| formula | theory | result |
|---|---|---|
| 2H-AlGaN₂ layer (5 µm, 2.3e16 cm⁻³ doping) | VASP (PBE) | breakdown voltage 1140 V; peak field at breakdown 3.47 MV/cm; log10 of the tunnelling current at breakdown -3.89 A/cm²; electrons' drift velocity at breakdown 0.932 10⁷ cm/s |
| 10 µm thick 4H-C layer doped at 1 × 10¹⁶ cm⁻³ | VASP (PBE) | breakdown voltage 2120 V; electrons' drift velocity at breakdown 1.36 10⁷ cm/s |